Calculated properties

We ran PBEsol on HSE06 geometries on a vacancy–F defect pair (V_Ge–Fᵢ) in germanium-I (at the measured lattice, charge 0, spin 1/2, about Cs symmetry, nucleus: Ge with 4 Ge at 2.45 Å, 6.15 Å from the atom with the most spin) (remark: sensitive to the k-mesh; the isotropic part lacks core polarization) and found that its isotropic hyperfine coupling A_iso of the ⁷³Ge nucleus is -10.5 MHz and its ⁷³Ge axial hyperfine parameter b (defined by A∥ = a + 2b) is -1.18 MHz.
When a Co-on-Si substitution (Co_Si) in zinc-blende Si₀.₅Ge₀.₅ in #216 (an ordered alloy, charge -2, spin 3/2, about Td symmetry, nucleus: Ge with 4 Si at 2.39 to 2.41 Å, 6.05 Å from the atom with the most spin, mean of 12 alike) is calculated with r2SCAN on HSE06 geometries (remark: the isotropic part lacks core polarization), the isotropic hyperfine coupling A_iso of the ⁷³Ge nucleus is -2.78 MHz and the ⁷³Ge axial hyperfine parameter b (defined by A∥ = a + 2b) is -0.26 MHz.
We ran HSE06 on Si on Ge's site next to Y on Ge's site in alpha-quartz GeO2 in P3121 (charge 0, spin 1/2, about C1 symmetry, nucleus: Ge with 4 O at 1.73 to 1.80 Å, 1.8 Å from the atom with the most spin) (remark: a lower, rearranged state exists; the isotropic part lacks core polarization) and found that its isotropic hyperfine coupling A_iso of the ⁷³Ge nucleus is 20.2 MHz and its ⁷³Ge axial hyperfine parameter b (defined by A∥ = a + 2b) is 0.45 MHz.